the reaction Mo(N(CH3)2)4(NH)* → Mo(N(CH3)2)3(NH)* + N(CH3)2* on Mo/N-terminated β-Mo2N(001) / harmonic transition-state theory on RPBE//rev-vdW-DF2 / log₁₀ of the forward rate constant k_f (s⁻¹) at 200 °C: 11.3 / log₁₀ of the forward rate constant k_f (s⁻¹) at 300 °C: 11.6 / log₁₀ of the forward rate constant k_f (s⁻¹) at 400 °C: 11.8 / log10(k_rev/s⁻¹) at 300 °C, per site at unit coverages: -1.3
gas-phase reaction GeCl3(NHiPr) → GeCl3(NH2) + propene / transition-state theory on CCSD(T)//PBE0-D3(BJ) (remark: not checked against measurements) / log10 of the high-pressure-limit unimolecular rate constant k∞ in s⁻¹ at 200 °C: -18.6 / log10 of the high-pressure-limit unimolecular rate constant k∞ in s⁻¹ at 300 °C: -13.0 / log10 of the high-pressure-limit unimolecular rate constant k∞ in s⁻¹ at 400 °C: -9.0
adsorbed F2 on the distorted bare c-TaN(100) surface, coverage 0.65 per nm², reacted: split into 2 × F (on Ta), 1 F-F bond opened / r2SCAN+rVV10 (remark: the thin slab distorts; the surface is metastable, as it has a lower form) / net Bader charge on the adsorbate's original atoms: -1.39 e / Δφ upon adsorption: 0.52 eV
an O vacancy near the interface of amorphous Al2O3 on amorphous SiO2, 1.2 Å into the amorphous Al2O3 from interface 2, at a site bonded to 2 Al / HISS (remark: one site in one model; includes a wider rearrangement of the stack; not converged with the cell's size; a lower structure may be missing; the same calculation in HSE06 missed its lab check) / Hubbard U of the defect level, U_eff, with q = +1 as the middle charge state: -0.78 eV
tetragonal Ni12P5, structure optimized with r2SCAN / r2SCAN meta-GGA / Fermi velocity averaged over the Fermi surface: 3.02 ×10⁵ m/s
aqueous-phase conversion of [Fe(H2O)6]³⁺ to [Fe(C7H3NO4)(H2O)3]⁺ by uptake of C7H3NO4²⁻ and loss of 3 H2O, ligand, in any protonation state: dipicolinate / ωB97M-V/SMD//B3LYP-D4 with no outer waters (remark: this method missed its lab check; the method's mean absolute error on like measurements is 8.1 log units) / common logarithm of the equilibrium binding constant at 25 °C: 32.7 / standard reaction free energy ΔG° at 25 °C: -186.5 kJ/mol
cleavage of the Al–O bond by HF in water for the AlF2(H2O)-OAl(OH)2(H2O) cluster model of Al2O3, 3 additional explicit H₂O, etchant at 1 mol L⁻¹, path starting with binding of the new group at the metal center / ωB97M-V/SMD//B3LYP-D4 (remark: this method missed its lab check; the metal has fewer neighbors than in many solids, so may react far more easily than its film; the metal may hold too few waters; ωB97M-V's barriers on metals are below measured ones; forms with a further bridge, which can be much lower, were left out) / contribution of the gas-phase electronic energy to Δ‡G at T = 25 °C: 50.2 kJ/mol / continuum solvation contribution to the Gibbs energy of activation at 25 °C: -28.5 kJ/mol / ΔZPE term of the free-energy barrier ΔG‡ at 25 °C: 0.3 kJ/mol / thermal enthalpy contribution to ΔG‡ at 25 °C: -3.7 kJ/mol / entropic barrier −TΔS‡ at 25 °C: 8.3 kJ/mol
OH-terminated a-MoO3 (4.1 OH/nm²) as a model for molybdenum native oxide, reaction O-H* + MoO2Cl2 → O-MoO2Cl* + HCl at a full inhibitor layer of 3-hexyne (bound by hexyne + H* → C6H11*; 2.7 per nm²), simulation cell cross-section 1.46 nm² / rev-vdW-DF2//r2SCAN+rVV10 (remark: not checked against measurements; from a constrained structure, not a true saddle; one patch of a glass that a learned potential made; the products lie above the transition state) / TS energy relative to separated reactants: 0.25 eV / shift of the transition-state energy by the inhibitor, inhibited less uninhibited surface, each at its best site: 0.08 eV
an extra Al atom in amorphous W39Si23N38, relaxed from the largest voids, mean over sites / r2SCAN meta-GGA (remark: a learned potential made the glass) / net Bader charge on Al in the relaxed resting position: 2.25 e / QTAIM atomic volume of Al at the equilibrium position: 5.2 Å^3 / atomic magnetic moment of Al at a local energy minimum: 0.0 μB / d_NN of Al at its relaxed site: 1.89 angstrom
sinoite (disilicon dinitride oxide), N(O) defect, charge -1, atom: Si with 4 N at 1.62 to 1.77 Å, 1.6 Å from the defect / HSE06 ΔSCF on r2SCAN geometries (remark: such values missed their lab check; the frozen core may make Si's shifts 10 to 20% too large) / binding-energy shift of the Si 2p photoemission peak from its position in the defect-free material: -1.94 eV
aluminum (110) surface, bare before adsorption, with 2.2 × 10¹⁴ Br atoms/cm² adsorbed, 0.90 nm^2 surface supercell / r2SCAN+rVV10 (remark: from a provisional projection) / pre-modification mean ICOHP of the Al-Al back bonds that survive, at surface Al that becomes bonded to 1 added Br: -2.21 eV / avg. ICOHP (Al–Al back bonds, intact), after modification, surface Al bound to 1 added Br: -1.93 eV
W in place of one Ir atom 4.4 Å below the Al/Ir-terminated IrAl(110) surface / rev-vdW-DF2 / Δz of W from the topmost clean-surface atoms (positive outward): -4.37 angstrom / W offset from the lattice site: 0.06 angstrom / shortest W–Al distance: 2.62 angstrom / shortest W–Ir distance: 2.99 angstrom / Bader net atomic charge Q(W): -1.38 e / maximal displacement magnitude among host atoms: 0.07 angstrom
an isolated pair of neutral Ga and Ge atoms, lowest electronic state found, classical scattering by the repulsive part of the potential, Ge striking Ga at rest, by laboratory energy / scalar-relativistic r2SCAN (remark: not checked against measurements) / nuclear stopping cross section per target atom at a projectile energy of 204 eV: 373 eV Å² / nuclear stopping cross section per target atom at a projectile energy of 613 eV: 715 eV Å² / nuclear stopping cross section per target atom at a projectile energy of 2042 eV: 1320 eV Å² / nuclear stopping cross section per target atom at a projectile energy of 6125 eV: 2030 eV Å²
amorphous InGaZnO4 capped with amorphous Al2O3, O atom (bonded to 1 H at 0.98 Å, 1 Ga at 1.91 Å and 1 Zn at 1.92 Å; bonded to the added H; 1.7 Å into the amorphous InGaZnO4 from the interface) at an O vacancy with added 2 H (charge +4; 1.8 Å into the amorphous InGaZnO4 from the interface) in a stack / HSE06 ΔSCF (remark: atoms' shifts narrowly missed their lab check; one small model of the interface; includes a wider rearrangement of the stack; atoms move off their sites; the passivant doesn't stay bonded at the defect; the defect has rebonded away from its first site) / change in the same atom's O 1s binding energy on introducing the defect: 3.46 eV
In2O3:Lu (Ia-3, 6.25% of In sites, [Lu] = 1.9×10²¹ cm⁻³), periodic array of neutral dopants, site beside 6 O, at the undoped r2SCAN lattice, a competing form, moved to the site beside 6 O, site symmetry -3 / r2SCAN meta-GGA (remark: not checked against measurements) / energy relative to the preferred form with site symmetry 2: 0.08 eV / average Lu nearest-neighbor distance: 2.200 angstrom / deviation of the lutetium position from the ideal site: 0.00 angstrom
the aqueous cleavage of the Ge-Si bond of Ge(SiH3)(OH)2-SiH3 (a cluster model of SiGe) by F⁻, 1 further explicit water, etchant at 1 mol/L, associative path / ωB97M-V/C-PCM//B3LYP-D4 (remark: this method missed its lab check; with so few waters the separated reactants lie too high, so the etchant seems too reactive) / Gibbs energy ΔG of the post-reactive complex relative to the reactants at infinite separation (25 °C): 0.7 kJ/mol